formula	symmetry	case	functional	result
PtSSe	C2/m	uniaxially strained by -1.5% along [001]	PBE+D3(BJ)	ΔE vs. the undeformed cell 1.863 meV atom⁻¹; uniaxial tensile stress (negative in compression) -2.134 GPa
In3B5As8	Pm	-	r2SCAN	mean first-shell distance ⟨R⟩ for the In site 2.618 Å